Calculated properties

At the HSE level, bromine incorporated on the tellurium sublattice (site 2 of 2) in AsLa4Te3 (Cmmm) (1 of 12 replaced) (remark: doubtful: it includes the strain energy of another functional's geometry) shows an energy of substitution of 0.70 eV. At the r²SCAN level, oxygen incorporated on the carbon sublattice (next to 1 Hf and 5 Ti) in C4Hf2Ti3 (C2/m) (1 of 12 replaced) shows an energy of substitution of -3.82 eV. At the WC level, cesium incorporated on the potassium sublattice in F5FeH2K2O (C2/c) (1 of 8 replaced) (remark: doubtful: it includes the strain energy of another functional's geometry) shows an energy of substitution of 0.10 eV. At the r2SCAN+rVV10 level, indium incorporated on the silicon sublattice (next to 4 Ni) in NiSiV (P3m1) (1 of 12 replaced) (remark: doubtful: it includes the strain energy of another functional's geometry) shows an energy of substitution of 1.36 eV. According to HSE, germanium incorporated on the boron sublattice (site 2 of 2) in Al2B3N5 (Imm2) (1 of 15 replaced) (remark: doubtful: it includes the strain energy of another functional's geometry) has an energy of substitution of 4.84 eV. According to GGA-PBEsol, silicon incorporated on the aluminum sublattice in AlNi2Ti (Fm-3m) (1 of 8 replaced) has an energy of substitution of -0.23 eV. According to rVV10, silicon incorporated on the carbon sublattice in CNb2SSe (P3m1) (1 of 7 replaced) has an energy of substitution of 1.99 eV. According to SG4, bromine incorporated on the tellurium sublattice in OsSc6Te2 (P-62m) (1 of 6 replaced) (remark: doubtful: it includes the strain energy of another functional's geometry) has an energy of substitution of 1.15 eV. According to r2SCAN+D3(BJ), Ir substituting for Pd in B2 PdCu (Pm-3m) (1 in 16) has an energy of substitution of 1.19 eV. According to LDA, nickel incorporated on the zinc sublattice in Al3Nb2Zn (P6_3/mmc) (1 of 6 replaced) (remark: doubtful: it includes the strain energy of another functional's geometry) has an energy of substitution of -1.46 eV. According to SevenNet-l3i5 (machine-learned potential), Ag substituting for Rh in HfRh4Zn2Al (P4/mmm) (1 in 16) has an energy of substitution of 1.43 eV. According to LDA, phosphorus incorporated on the arsenic sublattice in a sheet of AsSnTe3 (1 of 7 replaced) (remark: doubtful: it includes the strain energy of another functional's geometry) has an energy of substitution of 0.96 eV.